* Sc-doped rutile TiO2 with 2 Sc replacing Ti and 1 O vacancy per 8 formula units, lowest arrangement found, (101) film clamped to the lattice of RuO2, space group P1, the ideal rutile cell's axes: PBEsol on r2SCAN+rVV10 geometries (remark: not checked against measurements) mean Z*aa(Ti) 5.59 e, mean Born effective charge Z*bb of Ti 5.37 e, mean Born effective charge Z*cc of Ti 6.17 e, mean Z*aa(Sc) 4.36 e, mean Born effective charge Z*bb of Sc 4.19 e, mean Born effective charge Z*cc of Sc 4.90 e
* Sb adatom on free-standing graphene with a divacancy having 4 edge C atoms substituted by O: HSE06+rVV10 on r2SCAN+rVV10 geometries (remark: not checked against measurements; assumes that the spin changes freely) penetration barrier through the sheet from the landing site 1.72 eV
* (10-14) MgCl2, reaction Mg(NH3)* + 2 Cl* → Mg vacancy + MgCl2(NH3)(g) at a top Mg atom (originally bonded to 5 Cl), 1.56 nm² cell: r2SCAN+rVV10 (remark: not checked against measurements) E_des(etch product) 3.22 eV
* oxygen-vacancy–fluorine complex near the interface of an amorphous HfO2 film on amorphous In2O3, 0.6 Å into the amorphous In2O3 from interface 1: HSE06 (remark: one site in one model; a lower structure may be missing; not checked against measurements) fluorine binding energy with respect to interstitial F 5.8 Å into amorphous In2O3 (positive = bound), Fermi level at the valence-band maximum of amorphous In2O3 -1.29 eV, EB, positive when bound, relative to interstitial F 5.8 Å deep in amorphous In2O3, EF at the centre of the amorphous In2O3 gap 0.75 eV, E_bind (> 0 if bound) relative to interstitial F 5.8 Å into amorphous In2O3, EF at CBM (a-In2O3) 1.36 eV
* a regular Si-O bond near the interface of amorphous HfO2 on amorphous SiO2, 1.3 Å into the amorphous SiO2 from interface 1, total charge 0, reaction: Si-O + a free H atom → Si• + H-O: HISS (remark: one path at one site in one model; the bonds that change differ from those named; an end point may not be fully relaxed; not checked against measurements) energy of the initial state relative to the neutral site alone and a free H atom 0.13 eV
* Si, F_i-Sb_Si pair, charge 0, C3v symmetry, local vibrational mode: the only one, mainly a stretch of Si-F: r²SCAN KE(defect F)/KE(mode) 0.38, mode KE fraction on one Si (1.75 Å from defect F) 0.23, angular deviation from ⟨111⟩ of the motion of the fluorine atom in the defect 0 deg
* Ti(C6H6)2(g) + 2 SiCl4(g) + 4 H2(g) → TiSi2(s) + 2 C6H6(g) + 8 HCl(g): RPBE//rev-vdW-DF2 (remark: this method missed its lab check, putting depositions too far uphill) reaction energy (electronic) 3.49 eV, free energy change of the reaction at 200 °C, 1 bar of each gas 1.26 eV, free energy change of the reaction at 300 °C, 1 bar of each gas 0.80 eV, free energy change of the reaction at 400 °C, 1 bar of each gas 0.33 eV
* free-standing (112) slab of tetragonal (P42/nmc) Hf0.5Zr0.5O2 with 8 cation layers, indexed on a 3.6 × 3.6 × 5.2 Å cell, Hf and Zr in alternate planes, with 2 H2O taken up on each face per 37 Å² cell: r2SCAN+rVV10 (remark: not checked against measurements; it may have no barrier to the lower form; only metastable) out-of-plane distance between metal-ion layers 1 and 2, numbered from each free surface and averaged over the two 1.654 angstrom, out-of-plane distance between metal-ion layers 2 and 3, numbered from each free surface and averaged over the two 1.875 angstrom, out-of-plane distance between metal-ion layers 3 and 4, numbered from each free surface and averaged over the two 1.829 angstrom, out-of-plane distance between metal-ion layers 4 and 5, numbered from each free surface and averaged over the two 1.757 angstrom
* first intermediate in the aqueous cleavage of the Ge-H bond of GeH(SiH3)(OH)-H (a cluster model of SiGe) by OH⁻, 3 further explicit waters, etchant at 1 mol/L, associative path; at this point: adduct: B3LYP-D4/C-PCM Ge–H_LG distance (LG: leaving group) 1.537 angstrom
* lone Mo adatom on an Al-doped Mo(110) surface (1/4 of top-layer sites substituted): PBEsol (remark: not checked against measurements; the added element's arrangement is assumed) hopping diffusion barrier E_hop along the lowest-barrier direction 1.379 eV
* oxygen-vacancy–hydrogen complex near the interface of an amorphous HfO2 film on amorphous InGaZnO4, 1.1 Å into the amorphous HfO2 from interface 1: HSE06 (remark: one site in one model; a nearby site is lower; a lower state of another sort isn't counted; a lower structure may be missing; the passivant doesn't stay bonded at the defect; binding against interstitial H probably comes from the glass's unlike sites, not an attraction; includes a wider rearrangement of the stack; not checked against measurements) H dissociation energy to interstitial H 5.6 Å into a-HfO2, EF at mid-gap of a-InGaZnO4 2.29 eV
* hydroxylated (101) face of α-cristobalite SiO2 with 4.9 OH nm⁻² present as single silanols, band of the twist of NH2 bonded to Hf and N (mixed with the rock of NH2 bonded to Hf and N; bend of NH bonded to Hf and N; one mode per cell) at the reacting site after the step O-HfCl3* + N2H4 → O-HfCl2(NHNH2)* + HCl (earlier: HfCl4 binds at O-H and loses Cl as HCl), 1.6 nm² cell: r2SCAN+rVV10 (remark: the product may have lower forms) contrib. of named motion to band 46 %
* a vacancy of W in free-standing monolayer WSe2 (2H) under 2% biaxial compression: r2SCAN+rVV10 (remark: such values missed their lab check) (0/+) level relative to the valence band maximum -0.01 eV, (0/+) level's depth below the conduction band minimum 1.77 eV, CTL (+1/0) w.r.t. vacuum -5.27 eV, (−/0) level relative to the valence band maximum 1.00 eV, (−/0) level's depth below the conduction band minimum 0.77 eV, CTL (0/-1) w.r.t. vacuum -4.27 eV
* pristine Cu(111), Br atom (in Br2Ge; bonded to Ge, and to 3 Cu of the surface; one of 2 alike) of reacted GeBr4 (split into Br2Ge (on Cu) and 2 × Br (on Cu)), coverage 1.14 per nm²: r2SCAN ΔSCF on r2SCAN+rVV10 geometries (remark: its lab check passed, but had no case like this; other products may be lower) Br 3d5/2 BE (vs. EF, one-point calibration to experiment) 68.89 eV
* the gas-phase dissociative ionization e⁻ + SeF6 → SeF5⁺ + F + 2 e⁻: r2SCAN-D4//ωB97X-D3(BJ) (remark: not checked against measurements) thermochemical threshold at 0 K 14.49 eV
* doubly H-occupied O vacancy in amorphous indium gallium zinc oxide (In:Ga:Zn = 3:1:2): DD-PBE0 (remark: a learned potential made the glass; not checked against measurements) std. dev. of the charge-state transition level ε(+2/0) over sites 0.20 eV, standard deviation of the (+2/0) charge transition level over sites, after any downhill hop in each charge state 0.21 eV
* gaseous WH(C2H5)Cp2: ωB97X-D3(BJ) dipole moment μ 1.84 D
* the reaction CHCC* → CCC* + H* on Si-terminated ZrSi2(021) (axes c < a < b): r2SCAN+rVV10//rev-vdW-DF2 (remark: not checked against measurements) ΔrE for separately adsorbed species 0.39 eV
* ferroelectric orthorhombic HfO2, point defect Au_Hf, in the growth that favours it most, with chemical potentials relative to the elements of 0 eV for Au and -9.15 eV for Hf: r2SCAN with HSE06 band edges (remark: not checked against measurements) formation energy (charge +1, Fermi level at VBM) 2.35 eV, formation energy (charge 0, Fermi level at VBM) 3.67 eV, formation energy (charge -1, Fermi level at VBM) 5.34 eV, formation energy (charge -2, Fermi level at VBM) 8.32 eV, formation energy (charge -3, Fermi level at VBM) 11.77 eV, formation energy with the Fermi level at midgap 2.23 eV
* single gas-phase pair of neutral Mg and Zr atoms, lowest electronic state found, relative to the separate atoms: scalar-relativistic CCSD(T) (remark: not checked against measurements) interaction potential at an internuclear distance of 1.2 Å 46.35 eV, interaction potential at an internuclear distance of 1.3 Å 31.90 eV, interaction potential at an internuclear distance of 1.4 Å 22.11 eV, interaction potential at an internuclear distance of 1.5 Å 15.34 eV, interaction potential at an internuclear distance of 1.6 Å 10.88 eV, interaction potential at an internuclear distance of 1.8 Å 5.885 eV
* β-Si3N4 [P6_3/m], point defect Au_Si, charge +1, spin 1, about C1 symmetry, nucleus: N with 3 Si at 1.76 to 1.77 Å, 2.5 Å from the atom with the most spin: HSE06 ¹⁴N isotropic hyperfine coupling constant 7.81 MHz, dipolar hyperfine coupling T of ¹⁴N (A∥ = A_iso + 2T) 6.30 MHz, ¹⁴N NQCC -0.55 MHz, quadrupole asymmetry parameter 0.16, spin-up minus spin-down electron count in the atom's Voronoi cell 0.229 electrons, l = 0 projected spin population in the atom's PAW sphere 0.009 electrons
* atomic Cl adsorbed on fluorinated bixbyite In2O3(111), with 3.4 bridging F per nm², coverage 0.56 per nm²: r2SCAN+rVV10 (remark: the gap nearly closes, so it's sensitive to the cell and method) shortest adsorbate–surface Cl–In distance 2.79 angstrom
* amorphous form of InGaZnO4, Ga atom (bonded to 4 O; 3.01 Å from the defect) at interstitial H (charge -1; as H on metal; nearest metals Zn at 1.7 Å, Zn at 1.8 Å, Ga at 3.0 Å, Ga at 3.0 Å and Zn at 3.2 Å): LAK on r2SCAN geometries (remark: such values missed their lab check; a learned potential made the glass; usually not the lowest form at this charge) ⁷¹Ga quadrupole coupling C_Q (eQV_zz/h) -22.9 MHz
* amorphous multicomponent oxide with In, Ga and Zn cations in a mole ratio of 2:1:1, In atom (neighbours O at 2.05, 2.06, 2.10, 2.26 and 2.27 Å; nearest metal Ga at 3.20 Å), defect-free, quenched sample 1: r2SCAN ΔSCF (remark: not checked against measurements; a learned potential made the glass) EB(In 3d) − ⟨EB(In 3d, defect-free film)⟩ 0.14 eV